[r2SCAN+D3(BJ)] 4Hb-tantalum disulfide, N incorporated on the S sublattice (NS) (site 1 of 2), 1/24 substitution: electronic density of states near the Fermi level (within about 0.4 eV) = 0.513 states/eV per atom